{"formula": "a-Si3N4 with 4.3 NH2/nm² and 4.3 NH/nm²", "case": "reaction N-H* + Ru(tmm)(CO)3 → N-Ru(CO)3(tmm·H)* (Ru(tmm)(CO)3 = tricarbonyl(trimethylenemethane)ruthenium) at a full inhibitor layer of hexafluoroacetylacetone (enol) (bound by Hhfac + NH2* → C5HO2F6* + NH3; 1.7 per nm²), 1.16 nm² supercell, gas pressure 10 Pa", "xc": "transition-state theory on HSE06-D3(BJ)//r²SCAN+rVV10", "remark": "not checked against measurements; from a constrained structure, not a true saddle; its edge-sharing tetrahedra may be unusually reactive; one patch of a glass that a learned potential made; the product can fall back, so it assumes a further step that takes 1 s; the slab has a lower form; with estimated vibrations", "common logarithm of the net per-site reaction rate in s⁻¹ at 150 °C, competition from other reactions ignored": -31.0, "common logarithm of the net per-site reaction rate in s⁻¹ at 250 °C, competition from other reactions ignored": -25.5, "common logarithm of the net per-site reaction rate in s⁻¹ at 350 °C, competition from other reactions ignored": -23.3}
{"formula": "hydrolytic cleavage of the silicon–tin bond of the SiGeSn model compound SiF3-SnH3 by H2O in an aqueous medium", "case": "+3 explicit H2O, pure H2O, associative", "xc": "r²SCAN-D4/SMD//B3LYP-D4", "remark": "this method missed its lab check; in ωB97M-V/SMD it lies below a neighboring minimum, so is no barrier from that side", "relative free energy of the second transition structure (H transfer) at 25 °C, with the sum of the isolated reactants set to zero [kJ/mol]": 2.7}
{"formula": "amorphous In-Ga-Zn oxide (In:Ga:Zn = 2:2:1)", "case": "Ga atom (bonded to 4 O; 3.01 Å from the defect) at interstitial H (charge -1; as H on metal; nearest metals In at 1.9 Å, In at 2.0 Å, Ga at 2.8 Å, Ga at 3.0 Å and In at 3.3 Å)", "xc": "HSE06 on r²SCAN geometries", "remark": "such values missed their lab check; a learned potential made the glass; usually not the lowest form at this charge", "gallium-71 quadrupolar coupling C_Q [MHz]": 14.8}
{"formula": "2×1-reconstructed Si(001), otherwise H-terminated", "case": "reaction H* + Cl* → HCl(g) (recombinative desorption) at neighbouring atoms of two dimers in one row (Si-H and Ge-Cl), slab model with a 2.36 nm² lateral cell", "xc": "HSE06-D3(BJ)//r²SCAN+rVV10", "remark": "not checked against measurements", "E_rxn to fully separated products [eV]": 2.70, "ΔE_rxn (adsorbed products, before desorption) [eV]": 2.62, "energy required to desorb the gaseous product [eV]": 0.08}
{"formula": "HF-dosed hydroxylated m-HfO2(001), 7.6 bridging OH/nm² before dosing and 3.8 HF/nm² adsorbed", "case": "periodic surface cell, 1.05 nm² in area", "xc": "r²SCAN+rVV10", "mean net atomic charge (Bader) of added H with 1 O neighbors [e]": 0.62, "mean bonded H-O interatomic distance, added H attached to 1 O [Å]": 0.964}
{"formula": "bare NiO(100) surface", "case": "reaction Ni* + Al(CH3)3(g) → [1 Al in Ni's place, with 1 CH3 adsorbed]* + Ni(CH3)2(g) at a top Ni atom (originally bonded to 5 O), periodic surface cell, 1.38 nm² in area", "xc": "RPBE//r²SCAN+rVV10", "remark": "not checked against measurements; another spin state is close in energy", "reaction energy for the conversion step [eV]": -0.96}
{"formula": "CCHCCH2O(ads) → CCHCCHO(ads) + H(ads) on the Ru(10-11) surface", "xc": "optB88-vdW//rev-vdW-DF2", "remark": "the same calculation in rev-vdW-DF2 missed its lab check", "reaction barrier measured from the adsorbed reactant [eV]": 0.53}
{"formula": "H interstitial in an Mo(110)/amorphous Al2O3/Mo(110) stack", "case": "depth in electrode 2.7 Å (from interface 1), sheet density 8.9×10¹³ cm⁻²", "xc": "LAK", "remark": "one site in one model; only its sign was checked against measurements", "shift in electron barrier height (positive if the EWF increases) [eV]": 0.03}
{"formula": "MoO2Cl2 adsorbed on H-terminated Si(100)-(2×1) with one H per dimer atom", "case": "associative (non-dissociative) adsorption at 0.85 nm⁻²", "xc": "HSE06-D3//r²SCAN+rVV10", "remark": "not checked against measurements; at best metastable, as a reacted form is lower in r2SCAN+rVV10", "binding energy to the surface (negative if bound) [eV]": -0.65}
{"formula": "zinc-blende InP", "sg": "F-43m", "case": "Ir on In's site, net spin 0 μB at charge +2 and 1 μB at charge +1", "xc": "r2SCAN meta-GGA", "remark": "such values missed their lab check", "reorganization energy in charge state +2, from the optimized geometry of charge state +1 [eV]": 0.14, "HR factor, q = +2, starting at the q = +1 geometry": 9.0, "effective phonon energy at charge +2, +2/+1 configuration coordinate [meV]": 14, "reorganization energy in charge state +1, from the optimized geometry of charge state +2 [eV]": 0.15, "HR factor, q = +1, starting at the q = +2 geometry": 9.1, "effective phonon energy at charge +1, +2/+1 configuration coordinate [meV]": 15}
{"formula": "MgIn3", "sg": "#221", "xc": "r2SCAN meta-GGA", "remark": "not checked against measurements", "squared Drude plasma energy [eV²]": 76.2}
{"formula": "m-phase HfO2(001) on an amorphous SiO2 layer", "case": "Si atom (bonded to 4 O at 1.61 to 1.68 Å; 3.3 Å from the defect's centre; 0.6 Å into the amorphous SiO2 from the interface) at an O vacancy with added 2 H (charge +4; 0.9 Å into the amorphous SiO2 from the interface) in a stack", "xc": "HSE06 ΔSCF", "remark": "atoms' shifts narrowly missed their lab check; one small model of the interface; includes a wider rearrangement of the stack; atoms move off their sites; the passivant doesn't stay bonded at the defect; the defect has rebonded away from its first site; the frozen core made Si's shifts 12% too large in test molecules", "silicon 2p binding energy minus its average over the interior of the amorphous SiO2 lacking the defect [eV]": 0.39}
{"formula": "amorphous indium gallium oxide with an atomic In:Ga ratio of 1:2", "case": "Ga atom (bonded to 5 O; 3.68 Å from the defect) at interstitial H (charge -1; as a hydroxyl; nearest metals In at 2.6 Å, In at 2.7 Å, Ga at 2.9 Å, Ga at 3.0 Å and Ga at 3.2 Å)", "xc": "LAK on r²SCAN geometries", "remark": "such values missed their lab check; a learned potential made the glass; metals trap two of the electrons, and in HSE06 such forms are almost never as stable as charge +1; includes a lasting rearrangement of the glass", "gallium-71 quadrupolar coupling C_Q [MHz]": 15.1}
{"formula": "Ga vacancy near the interface of amorphous Al2O3 on amorphous InGaZnO4", "case": "in the amorphous InGaZnO4, 0.4 Å away from interface 1", "xc": "HSE06 hybrid DFT", "remark": "one site in one model; a metastable level; this method missed its lab check", "trap energy ET − EV for the -2/-3 transition, with respect to the a-InGaZnO4 valence band [eV]": 1.37}
{"formula": "free-standing (001) slab of tetragonal (P42/nmc) Hf0.5Zr0.5O2 with 6 cation layers", "case": "1 NH-for-O substitution(s) per 26 Å² surface cell on each side, layer-by-layer Hf/Zr ordering, indices of the 3.6 × 3.6 × 5.2 Å bulk cell", "xc": "HSE06 on r²SCAN+rVV10 geometries", "remark": "not checked against measurements", "specific surface energy (mean of both faces, relative to the crystal and free NH3 and H2O at 0 K) [J m-2]": 1.9, "relative energy (references: monoclinic P21/c bulk, free NH3 and free H2O, 0 K) [meV per cation]": 637.1, "polymorph energy of the bulk from which the slab was cut, measured from the monoclinic (P21/c) bulk [meV per cation]": 124.3, "reaction energy relative to the bare film per O replaced by NH, with NH3 consumed and H2O released (negative if favorable) [eV]": 0.999}
{"formula": "CoSi", "sg": "#198", "case": "(3 1 0) slab, outer planes as cut: Si/Si/Co/Si at depths of 0.0/0.2/0.3/0.6 Å", "xc": "rev-vdW-DF2", "remark": "not checked against measurements", "electron work function [eV]": 5.0, "experiment": "CoSi (P213): work function 4.87 eV (polycrystal)"}